Simulation summary

HfZrGe2O8 (space group P-42m) / DFT (PBEsol) (remark: doubtful: two programs disagree under PBEsol) / 589 nm refractive index: 2.526
Ga7P2Bi4Sb (space group R3m) / r2SCAN meta-GGA / ρ_calc: 6.386 g/cc / average nearest-neighbor distance ⟨d_NN⟩: 2.573 Å / lattice parameter a: 4.290 Å / length of lattice vector c: 73.78 Å / average Bi-site bond length (4 nearest neighbors): 2.693 Å
BaNi2Sb2 (space group I4/mmm) / r2SCAN meta-GGA / V/N: 22.9 Å³/atom
K2BrI (space group P4/mmm) / PBEsol+D3 (remark: without LO-TO splitting) / top zone-centre optical mode: 150 1/cm
Ir4Fe (space group R-3m) / MACE-MPA-0 (machine-learned potential) / lowest q = 0 optical phonon frequency ν_opt (minus sign if imaginary): 63.58 1/cm
GaAl4Sb5 (space group I-4m2) / MACE-MPA-0 (machine-learned potential) / bulk elastic modulus: 53 GPa
MnSn2TaO8 (space group Cmm2) / HSE12 / magnetic moment per atom: 0.33 Bohr magnetons per atom
Mn2Ge (space group P63/mmc), -3% uniaxial strain along [0001], other dimensions held / mBEEF / theoretical E_gap: 0.00 eV